{"formula": "Cd₃Hg₂ZnTe₆", "sg": "No. 1", "case": "P_Te (site 6 of 6), 1 out of 18", "xc": "WC", "calculated occupied-unoccupied gap [eV]": 0.000}
{"formula": "SrRuP₂O₈", "sg": "No. 12", "case": "Si_P, 1 out of 6", "xc": "hybrid DFT (HSE06)", "calculated occupied-unoccupied gap [eV]": 0.306, "total spin magnetic moment of the cell [μB]": 7, "maximum atom-resolved spin moment [μB]": 1.518}
{"formula": "Pb₃SnSe₂Te₂", "sg": "No. 99", "case": "Li_Sn, 1 out of 4", "xc": "hybrid DFT (HSE06)", "calculated occupied-unoccupied gap [eV]": 0.000}
{"formula": "n = 2 Ruddlesden–Popper Sr₃Ti₂O₇", "case": "Co_Ti, 1 out of 4", "xc": "DFT (LDA)", "calculated occupied-unoccupied gap [eV]": 0.000}
{"formula": "In₇AlP₄As₄", "sg": "No. 35", "xc": "DFT (LDA)", "calculated occupied-unoccupied gap [eV]": 0.163}
{"formula": "In₇RuSb₈", "sg": "No. 115", "case": "pair in the far arrangement", "xc": "r2SCAN+D3(BJ)", "calculated occupied-unoccupied gap [eV]": 0.000}
{"formula": "Ba₂CuWO₆", "sg": "No. 139", "case": "N_O (5-fold site), 1 out of 24", "xc": "PBE0", "calculated occupied-unoccupied gap [eV]": 0.000, "total spin magnetic moment of the cell [μB]": 5, "maximum atom-resolved spin moment [μB]": 0.837}
{"formula": "RbKSn₂Bi₂", "sg": "No. 156", "case": "Va_Bi⁰ (site 1 of 2), 24 atoms per supercell", "xc": "HSEsol", "calculated occupied-unoccupied gap [eV]": 0.000, "maximum atom-resolved spin moment [μB]": 0.077}
{"formula": "calcium metavanadate", "sg": "No. 15", "case": "Ti_V, 1 out of 8", "xc": "r2SCAN+rVV10", "calculated occupied-unoccupied gap [eV]": 1.195}
{"formula": "YWN₃", "sg": "No. 11", "case": "Sr_Y, 1 out of 8", "xc": "hybrid DFT (HSE06)", "calculated occupied-unoccupied gap [eV]": 0.000}
{"formula": "Si₇GeSn₆", "sg": "No. 44", "case": "Sn_Si⁰ (site 5 of 7), 28 atoms per supercell", "xc": "HSE03", "calculated occupied-unoccupied gap [eV]": 0.136}
{"formula": "lanthanum(III) tungstate", "sg": "No. 15", "case": "Ru_W (4-fold site), 1 out of 6", "xc": "BLYP", "calculated occupied-unoccupied gap [eV]": 0.642}
{"formula": "La₂Ni₂O₅", "sg": "No. 15", "case": "Au_Ni (6-fold site), 1 out of 8", "xc": "r2SCAN+rVV10", "calculated occupied-unoccupied gap [eV]": 0.392}
{"formula": "Ba₂WMoO₈", "sg": "No. 82", "case": "N_O (next to 1 W), 1 out of 16", "xc": "DD-RSH-CAM", "calculated occupied-unoccupied gap [eV]": 4.119, "total spin magnetic moment of the cell [μB]": 1, "maximum atom-resolved spin moment [μB]": 0.664}
{"formula": "MgBi4O8", "sg": "P-1", "case": "N substituting for O (next to 3 Bi), 1 in 16", "xc": "hybrid DFT (HSE06)", "calculated occupied-unoccupied gap [eV]": 0.000}
{"formula": "La₃NiAlS₇", "sg": "No. 173", "xc": "DFT-PBEsol", "remark": "not the ground state", "calculated occupied-unoccupied gap [eV]": 0.278}